Within PBE+rVV10L, Sn5Si3C4 (space group Pm) is found to have a theoretical band gap of 0.0 eV.
Within r2SCAN, Mo3Al8 intermetallic (space group C2/m) (-3% uniaxial strain along [010]) is found to have a theoretical band gap of 0.0 eV.
tantalum niobium nitride (TaNb3N4) (space group Pmm2) was studied in PBEsol, where its theoretical band gap equals 0.0 eV.
Al2B3N5 (space group R3m) was studied in LAK, where its theoretical band gap equals 3.6 eV.
InNbP2Cl2 (space group P2/m) was studied in vdW-DF-C09, where its theoretical band gap equals 0.0 eV.
Within HSE06@PBE, a sheet of GeS (-0.75% uniaxial strain along a shortest lattice vector) is found to have a theoretical band gap of 2.5 eV.
Within r2SCAN, a sheet of TaWS2Se2 (+1.6% uniaxial strain in its plane, at right angles to a shortest lattice vector) is found to have a theoretical band gap of 0.0 eV.
TiSiC2 (space group R3m) (+1% biaxial strain in the (0001) plane) was studied in HSEsol, where its theoretical band gap equals 2.0 eV.